Simulation summary

Q: What does DFT (r2SCAN) give for substitutional V on the Si site at the C core of the basal 30° Shockley partial dislocation in C1 Si1 (P63mc) (4H polytype, Burgers vector 1/3⟨1-100⟩, line along ⟨11-20⟩, glide plane (0001), core structure: glide set, with its core atoms paired along the line, one defect per 12.3 Å of line) (remark: not checked against measurements)?
A: The charge transition level ε(+1/0) at the dislocation core, relative to the bulk VBM is 0.61 eV, the charge transition level ε(0/-1) at the dislocation core, relative to the bulk VBM is 1.42 eV, the charge transition level ε(+1/0) in the bulk, relative to the VBM is 0.98 eV and the charge transition level ε(0/-1) in the bulk, relative to the VBM is 1.76 eV.

Task: estimate the DFT (r2SCAN) result for substitutional C on the As site at the As core of the undissociated 60° dislocation in As1 Ga1 (F-43m) (Burgers vector 1/2⟨110⟩, line along ⟨110⟩, glide plane (111), core structure: glide set, with a 5/7 ring and a single period, one defect per 16.0 Å of line) (remark: not checked against measurements; includes the potential of a charged line, which depends on the cell).
Answer: charge transition level ε(+1/-1) at the dislocation core, relative to the bulk VBM 0.38 eV

Q: What does DFT (r2SCAN) give for interstitial chromium atom at a 90° Shockley partial dislocation in Si (Fd-3m) (Burgers vector 1/6⟨112⟩, line along ⟨110⟩, glide plane (111), core structure: glide set, with the single-period reconstruction, one defect per 15.4 Å of line) (remark: not checked against measurements)?
A: The charge transition level ε(+1/0) at the dislocation core, relative to the bulk VBM is 0.41 eV and the charge transition level ε(+1/0) in the bulk, relative to the VBM is 0.71 eV.

Task: estimate the DFT (r2SCAN) result for As_N at a c-type screw threading dislocation in Ga1 N1 (P63mc) (b = [0001], u = [0001], lowest-energy core of those found, linear defect density 1/(10.4 Å)) (remark: not checked against measurements).
Answer: charge transition level ε(+2/+1) at the dislocation core, relative to the bulk VBM 1.08 eV, charge transition level ε(+1/0) at the dislocation core, relative to the bulk VBM 1.42 eV and charge transition level ε(+1/0) in the bulk, relative to the VBM 0.07 eV